Simulation summary

When SrSnBr2I2 (R3m) is calculated with DFT (LDA), the hole mass (harmonic mean over directions) is 1.868 m_e.
When BaMoS4 (I41/a) (-2% uniaxial strain along [001]) is calculated with TPSS, the hole mass (harmonic mean over directions) is 1.292 m_e.
When InPS2 (P-6m2) is calculated with SevenNet-l3i5 (machine-learned potential), the volume is 21 Å³ per atom.
When ordered In0.75Ga0.25Se (P3m1) ((0001) in-plane biaxial strain of -2%) is calculated with PBE+D3(BJ), the energy relative to the unstrained cell is 6.167 meV/atom and the mean in-plane stress, positive in tension is -1.776 GPa.
We ran HSE06@PBE on aluminum orthotantalate (C2/c) and found that its calculated smallest direct gap is 5.330 eV.
We ran DFT-PBE on wurtzite boron monophosphide and found that its lowest optical phonon at the zone centre (negative if imaginary) is 215.7 cm⁻¹.
We ran r2SCAN+D4 on δ-MgB2H8 ((100) plane strained biaxially by +1%, remaining dimensions unchanged) and found that its calculated band gap is 5.8 eV.
When intermetallic Co2Ni2Cu (R3m) ((0001) in-plane biaxial strain of -0.75%) is calculated with DFT (LDA), the density of states within about 0.2 eV of the Fermi level is 1.017 states/eV per atom, the spin polarisation near the Fermi level is -67.18 %, the largest spin moment on one atom is 1.613 μB and the energy relative to the unstrained cell is 2.331 meV/atom.